Simulation summary

We ran DD-PBE0 on HSE06 geometries on interstitial C in wurtzite AlN (P63mc) (charge +3, spin 1/2, about C3v symmetry, nucleus: Al with 4 N at 1.81 to 1.94 Å and 1 C at 2.24 Å, 2.24 Å from the atom with the most spin, mean of 3 alike) (remark: this charge is never the stable one; a lower, rearranged state exists; the sign means little, as η is near 1) and found that its ²⁷Al quadrupolar coupling constant is -14.3 MHz.
When an oxygen–aluminum divacancy (V_O–V_Al) in theta-Al2O3 (charge +1, spin 1, on the Al site with 4 O at a mean 1.77 Å and the O site with 3 Al at a mean 1.83 Å, about C1 symmetry, nucleus: Al with 4 O at 1.75 to 1.79 Å, 3.41 Å from the atom with the most spin) is calculated with PBEsol on HSE06 geometries, the ²⁷Al quadrupolar coupling constant is -7.19 MHz and the Voronoi spin population of the atom is -0.001 electrons.